Calculated properties

formula  symmetry  theory  remark  result
InS2Sc  P63/mmc, no. 194  HSE06  -  average volume per atom 23 Å³ per atom
AlLi2S2Se2Y  C2, no. 5  r²SCAN  without LO-TO splitting  highest optical phonon frequency at Γ 420 cm⁻¹